First-principles data

Calculations on CoIrRuW (Pmmm, orthorhombic) with DFT-r2SCAN yield a volume of 13.4 Å³/atom.